Simulation summary

With r²SCAN, we obtain for the neutral La_i defect in Mg2La3Pt2AuIn [#38] (36 atoms/cell) a maximum atomic displacement in the host lattice of 2.928 Å. With r²SCAN, we obtain for the neutral N_i defect in Ba-Au-In-Al compound Ba2AuIn3Al4 [#115] (30 atoms/cell) a maximum atomic displacement in the host lattice of 0.438 Å.